Crystal & Symmetry & Theory & Remark & Result & lab value \\
\hline
zinc-blende AlAs & F$\bar{4}$3m, #216 & HSE06@PBE & - & calculated band gap 2.1 eV & band gap 2.2 eV (0 K) \\
PbFCl-type BaFI & - & PBEsol & without LO-TO splitting & highest zone-center phonon frequency 244 cm-1 & - \\